Calculated properties

At the GFN1-xTB (tight binding) level, Mo3NbSSe7 in No. 156 shows a density of states within about 0.4 eV of the Fermi level of 0.294 states/eV per atom.

According to MACE-MPA-0 (machine-learned potential), NiIrSr2O6 in No. 87 (P = 4 GPa) has a volume of 12.3 Å³ per atom.